Calculated properties

Within HSE06, Te incorporated on the Br sublattice (site 2 of 2) in CaHBr2 [P-1] (1 of 16 replaced) is found to have a calculated widest gap near the Fermi level of 3.342 eV, a calculated gap between filled and empty levels of 1.511 eV, a net spin moment of the cell of 1 μB and a largest spin moment on one atom of 0.643 μB.